Computed values

PBEsol+DMFT predicts that a (0001) surface slab of CoRu₄ (~11 Å thick ({111} of the parent cubic lattice), outermost Ru replaced by Cu) has a largest lasting moment of a d shell in the paramagnet of 0.590 μB, a largest instantaneous moment of a d shell of 1.622 μB and a mass enhancement of the quasiparticles of 1.503.
HISS gives substitutional zirconium on the niobium site (Zr_{Nb}) (next to 12 Co, 1 Nb and 3 W) in Co₈WNb₂Ta (P3m1) (substitution level 1/6) a density of states within about 0.4 eV of the Fermi level of 0.702 states/eV per atom.
DFT (r2SCAN) gives the (110) surface of SrCa4Mg (P4/mmm) (8.5 Å film) a work function of 2.80 eV.
rVV10 gives Ta2Sn2S7Se (P3m1) a density of states within about 0.4 eV of the Fermi level of 0.336 states/eV per atom.
hybrid DFT (HSE06) gives SnPb₄Se₄Te (Cm) a shortest distance between two atoms of 3.016 Å.
HSE12s gives a (101)-oriented surface of Mn₅Nb₄Zr (P4/mmm) (11.9 Å thick) (remark: doubtful: it includes the strain energy of another functional's geometry) a surface energy of 0.32 J/m2.
PET-OMat-S (machine-learned potential) gives a (100)-oriented surface of ZnCaBaP₂ (Cmc2₁) (6.3 Å thick) a surface energy of 0.78 J/m2.
PBEsol+SOC predicts that substitutional manganese on the bismuth site (Mn_{Bi}) in Bi₂Sb₂SeTe₅ (C2/m) (substitution level 1/6) has a net spin moment of the cell of 4.047 μB, a largest spin moment on one atom of 3.939 μB and a largest orbital moment on one atom, in size of 0.044 μB.
DFT-LDA gives the (100) surface of MgSO4 (I-4) (13.1 Å film) a calculated band gap of 4.75 eV.
DFT (PBEsol) predicts that CeNiSi4 (Cmcm) (remark: doubtful: the average over energy may be far from the value at the Fermi level itself, and can even change the other way) has a density of states within about 0.4 eV of the Fermi level of 0.690 states/eV per atom.
DD-PBE0 predicts that Ga8P5As3 (P3m1) has a calculated widest gap near the Fermi level of 1.533 eV and a calculated gap between filled and empty levels of 1.533 eV.
DFT (r2SCAN) gives a (110)-oriented surface of AlInTi₂ (P4/mmm) (4.1 Å thick) a surface energy of 1.60 J/m2.
GW (G₀W₀@r2SCAN) gives NaLaTi2O6 (R3) a calculated widest gap near the Fermi level of 3.967 eV and a calculated gap between filled and empty levels of 3.967 eV.
vdW-DF3-opt2 predicts that Ga₆ZnMg (P4/mmm) has a density of states within about 0.4 eV of the Fermi level of 0.374 states/eV per atom.
DFT (PBEsol) predicts that a neutral Ta-on-Sn antisite in Ta2Fe3Sn (P63/mmc) (36-atom cell) has a density of states within about 0.4 eV of the Fermi level of 1.036 states/eV per atom, a spin polarisation near the Fermi level of -3.32 %, a net spin moment of the cell of 25.77 μB and a largest spin moment on one atom of 1.556 μB.
As measured, undoped BeO (P63mc) has a band gap of 10.5 eV (300 K, average over anisotropy). DFT (r2SCAN) predicts that Rh substituting for Be in wurtzite BeO (P63mc) (1 in 18) (remark: doubtful) has a calculated widest gap near the Fermi level of 2.564 eV.